{"compound": "PH₃ on α-cristobalite SiO₂ (101) with 4.9 CH₃ groups bonded to Si per square nanometre", "system": "associative (non-dissociative) adsorption at 0.61 nm⁻²", "method": "ωB97M-V//r2SCAN+rVV10", "remark": "not checked against measurements", "adsorption energy (negative if bound) [eV]": -0.19}